| crystal | space group | system | theory | remark | result |
|---|---|---|---|---|---|
| Ag₂Sr | #74 | r2SCAN structure, axes a < b < c | LAK | - | specific Sharvin conductance, (001) plane 0.389 ×10¹⁵ S/m²; specific Sharvin conductance, (100) plane 0.424 ×10¹⁵ S/m²; specific Sharvin conductance, (010) plane 0.338 ×10¹⁵ S/m²; specific Sharvin conductance, (110) plane 0.432 ×10¹⁵ S/m²; specific Sharvin conductance, (101) plane 0.423 ×10¹⁵ S/m²; specific Sharvin conductance, (011) plane 0.369 ×10¹⁵ S/m² |
| TiN(111), with a full layer of O in the places of the next N, and H on one O in three | - | C atom (in C5H14AlO; bonded to 3 H and Al; one of 2 alike) of reacted AlMe2(OiPr) (turned into C5H14AlO (with H from the slab, on O)), coverage 1.08 per nm² | PBEsol ΔSCF on r2SCAN+rVV10 geometries | its lab check passed, but had no case like this; an idealized termination; other products may be lower; the hole is probably overscreened in this small cell | Fermi-referenced C 1s XPS binding energy calibrated to a single measured peak 284.49 eV |